DFT results

[TASK] O vacancy near the amorphous HfO2/amorphous In3GaZn2O8 interface, 0.5 Å into the amorphous In3GaZn2O8 from interface 2 (remark: one site in one model; a metastable level in HSE06; the glass itself may hold the carrier; the same calculation in HSE06 missed its lab check): (+1/0) charge transition level above the VBM of amorphous In3GaZn2O8 = 1.50 eV
[r2SCAN meta-GGA] In-deficient site (V_In) with 2 H added, close to the a-Al2O3/a-In3GaZn2O8 interface, 2.3 Å into the amorphous In3GaZn2O8 from interface 1 (remark: one site in one model; a metastable level in HSE06; the glass itself may hold the carrier; the same calculation in HSE06 missed its lab check): (+1/0) charge transition level above the VBM of amorphous In3GaZn2O8 = 1.15 eV, (0/-1) charge transition level above the VBM of amorphous In3GaZn2O8 = 0.24 eV